Crystal, Symmetry, Case, Functional, Magnetic moment [μB per atom]
Fe₇Co₂(0001) slab, P-3m1, 21.8 Å thick film, r2SCAN+rVV10, 2.50
GdCoSi₃(100) slab, I4mm, 6.0 Å thick film, HSE, 1.58